r2SCAN predicts that α-Ga2O3 (R-3c) with Ce on 6.25% of the Ga sites (2.6×10²¹ cm⁻³) (periodic array of neutral dopants, at the undoped r2SCAN lattice, site symmetry 3) (remark: not checked against measurements) has a mean nearest-neighbor distance of Ce of 2.311 Å, a shortest nearest-neighbor distance of Ce of 2.154 Å, a longest nearest-neighbor distance of Ce of 2.468 Å, a displacement of Ce from the lattice site of 0.48 Å, a magnetic moment per dopant of 0.90 μB and a mean nearest-neighbor distance of the replaced atom in the undoped host of 1.999 Å.